First-principles data

| Formula | System | Theory | Remark | Adsorption energy for molecular (undissociated) adsorption, negative if favourable [eV] |
|---|---|---|---|---|
| amorphous SiO2 with 4.1 OH/nm² | Mo(CO)6 adsorbed on a full inhibitor layer of CF3COOH (bound by CF3COOH + OH* → C2O2F3* + H2O; 3.4 per nm²), less one molecule per cell,, 1.45 nm² periodic slab model | optB88-vdW//r2SCAN+rVV10 | not checked against measurements; one patch of a glass that a learned potential made; the slab has a lower form | -0.81 |